Cu2Co2TeO6 (C2/m)
functional: DFT-PBEsol
net magnetic moment μ: 0.55 μB per atom

Ru2Ir9Co (P4/mmm), -2.4% biaxial strain parallel to (001)
functional: MS1
remark: doubtful
net magnetic moment μ: 0.11 μB per atom

VPd6In (P4/mmm), P = 10 GPa
functional: TM
net magnetic moment μ: 0.06 μB per atom

L12 Mn3Ge (Pm-3m)
functional: r²SCAN+rVV10
net magnetic moment μ: 2.34 μB per atom
experimental value: Mn3Ge (D0_22, I4/mmm): saturation moment per atom = 0.23 μB (298 K, composition Mn3.4Ge)